Computed values

1. Si-O bond breaking in silicon oxynitride (modeled by the cluster Si(NH2)3-OSiH3) by H2O with assistance from NH3 in aqueous solution, 3 additional explicit water molecules, 1 M etchant, associative mechanism: ωB97M-V/SMD//B3LYP-D4 (remark: this method missed its lab check; probably overstates the barrier, as another protonated group would leave first) Gibbs energy barrier at 25 °C (largest rise from the reactants or any minimum reached first, even off the path) 73.6 kJ/mol, log10 of the Eyring rate per bond in s⁻¹ (25 °C, 1 mol/L of etchant) -0.1, log10 of the second-order Eyring rate constant per bond in L mol⁻¹ s⁻¹ (25 °C, dilute limit) 1.9
2. GaN (F-43m), in tension along [100], other stresses relaxed: DFT (r2SCAN) volume change (at 15% tensile strain) 6.0 %, volume change (at 17.5% tensile strain) 7.4 %, volume change (at 20% tensile strain) 9.0 %, volume change (at 22.5% tensile strain) 10.7 %, volume change (at 25% tensile strain) 12.5 %, volume change (at 27.5% tensile strain) 14.4 %
3. atomic hydrogen adsorbed on the Rh(211) surface with 1.7 preadsorbed acetylacetonate ligands per nm², 1.78 nm² cell, acac: acetylacetonate: rev-vdW-DF2 (remark: this method missed its lab check on clean surfaces) formation energy (against H2(g)) -0.57 eV
4. conversion of adsorbed H2O to adsorbed OH plus adsorbed hydrogen on Ru(10-15) covered beforehand by 2.2 TMM per nm², 1.35 nm² cell, tmm: trimethylenemethane: r2SCAN+rVV10//rev-vdW-DF2 (remark: the same calculation in rev-vdW-DF2 missed its lab check on clean surfaces' barriers; the layer has a lower arrangement that the search missed; counts from the reactant's rearranged layer; the search may have missed a lower arrangement of the layer) energy of the transition state less that on the clean surface, both relative to the gas 0.45 eV
5. interstitial Zn in amorphous SrTiO3, charge state 0, averaged over the lowest-energy site in each cell: DD-PBE0 on r2SCAN geometries (remark: not checked against measurements; a learned potential made the glass) solution energy (against a free Zn atom) 0.64 eV
6. elementary step Ir(MeNC(Me)NMe)(CO)2* → Ir(CH3NC(CH3)NCH2)(CO)2* + H* on an O-precovered (7.4 nm⁻²) Ir(111) slab, 1.61 nm² cell, Me-amd: N,N'-dimethylacetamidinate: rev-vdW-DF2 C-H distance in the transition state (breaking bond) 2.11 Å, magnitude of the transition state's imaginary frequency (rigid slab) 69 cm-1, net Bader charge on the adsorbate in the transition state 0.35 e, zero-point correction to the forward barrier -0.19 eV
7. wurtzite AlN co-doped with Be (16.7% of cation sites) and Zr (16.7% of cation sites), stress-free, one Al32Be8Zr8N48 SQS, homogeneous ferroelectric reversal along the path through the layered-hexagonal nonpolar reference: DFT (PBEsol) (remark: the same calculation in r2SCAN+rVV10 missed its lab check; real films switch at far lower fields) intrinsic coercive field from the path's steepest slope (forward) 16.0 MV/cm, intrinsic coercive field from the path's steepest slope (backward) 15.4 MV/cm
8. the gas-phase addition WOF4 + HBr → W(OH)BrF4: ωB97X-D3(BJ) Hirshfeld charge on the W in the product 0.87 e
9. molybdenum phosphide (P-6m2, hexagonal), unsupported (11-20) film with a thickness of 0.65 nm, made, 4 atomic planes, ordered array of 5.6 H adatoms per nm² on the upper surface, at 300 K, current flow in the [1-100] direction: DFT (r2SCAN) (remark: not checked against measurements; magnetic here, unlike the bulk, perhaps spuriously; functionals differ widely on its moments) ballistic conductance per width 2.49 G₀/nm, ballistic conductance per cross-sectional area 0.298 ×10¹⁵ S/m², ratio to the bulk's ballistic conductance per area 0.503, ratio to the bulk's conductivity (at the same constant relaxation time) 0.190, share of the ballistic conductance in the majority spin channel 52 %, ratio to the clean film's ballistic conductance (along the same crystal direction) 0.972
10. single Ta adatom on bare rutile TiO2(110), unreacted with the surface: HSE06+D3(BJ)//r2SCAN+rVV10 (remark: the same calculation in r2SCAN+rVV10 missed its lab check; rests on an intact structure that is metastable against reacting with the surface; the program warned about an electronic state; depends on the slab's thickness) binding energy against the free atom (positive if bound) 5.13 eV
11. single W adatom on Ta(110) with Mg in a quarter of its top layer: r2SCAN+rVV10 (remark: this method missed its lab check on metal adatoms; the adatom is metastable, as it's lower once it enters or rearranges the surface; the added element's arrangement is assumed) adsorption energy from the free atom (negative if bound) -6.255 eV
12. α-quartz silica (P3_221, trigonal), pair made of Hf replacing Si and Mg replacing Si, charge -1, spin 1/2, about C1 symmetry, nucleus: Hf with 5 O at 1.92 to 2.39 Å, part of the defect, 2.01 Å from the atom with the most spin: hybrid DFT (HSE06) (remark: HSE06, which gave the structure, may spread the hole too far; the isotropic part lacks core polarization) isotropic ¹⁷⁷Hf hyperfine coupling a -18.0 MHz, axial ¹⁷⁷Hf hyperfine coupling b (A∥ = a + 2b) 5.78 MHz
13. amorphous phase of In-Ga-Zn-O with 5:1:3 cation stoichiometry, Zn atom (bonded to 4 O; 2.81 Å from the defect) at an O vacancy (charge +2; the missing O was bonded to 2 In and 2 Zn; nearest metals In at 2.1 Å, Zn at 2.4 Å, In at 2.6 Å, Zn at 2.8 Å and Zn at 2.8 Å): DFT (r2SCAN) (remark: not checked against measurements; a learned potential made the glass; includes a lasting rearrangement of the glass; without the cell's charged background, about 0.2 eV higher per unit of positive charge; with the core hole its sign may differ) initial-state Zn 1s binding-energy shift (relative to its element's mean in the defect-free film) -0.22 eV, initial-state Zn 1s binding-energy shift (relative to the same atom without the defect) -0.17 eV
14. ordered Hf0.5Zr0.5O2 (Pc, monoclinic), pair made of Y replacing Hf and Y replacing Zr, 0 charge state, polar o-phase, Hf and Zr ordered on alternate (001) planes: DFT (r2SCAN) (remark: such values missed their lab check) initial-state O 1s binding-energy shift from the perfect crystal (one atom 1.2 Å from the defect's centre) -0.36 eV, initial-state O 1s binding-energy shift from the perfect crystal (one atom 1.8 Å from the defect's centre) -0.30 eV, initial-state O 1s binding-energy shift from the perfect crystal (one atom 2.4 Å from the defect's centre) -0.30 eV, initial-state O 1s binding-energy shift from the perfect crystal (one atom 2.8 Å from the defect's centre, the lower in value of 2 sorts there) -0.26 eV, initial-state O 1s binding-energy shift from the perfect crystal (one atom 2.8 Å from the defect's centre, the higher in value of 2 sorts there) -0.10 eV, initial-state O 1s binding-energy shift from the perfect crystal (one atom 2.9 Å from the defect's centre) -0.33 eV
15. oxygen interstitial near the heterointerface of an amorphous Al2O3 film on amorphous In3GaZn2O8, 2.9 Å inside amorphous Al2O3 from interface 2, 2×Al + 1×In bonding in charge state +2, 2×Al + 1×Zn in charge state -2: DFT (r2SCAN) (remark: one site in one model; a metastable level in HSE06; the defect moves or rebonds away from this site; its depth differs with its charge; the same calculation in HSE06 missed its lab check) transition level above valence band of amorphous In3GaZn2O8 (0/-1) 0.93 eV
16. Si(111) covered with hydrogen except at the reacting site, band of the Si-H stretch of SiH bonded to three Si (one mode per cell) beside the reacting site before the step SiH2Cl2(g) → SiH2Cl* + Cl* (at two neighbouring top atoms (bare Si and bare Si)), 1.2 nm² surface cell: DFT (PBEsol) harmonic wavenumber 2089 cm-1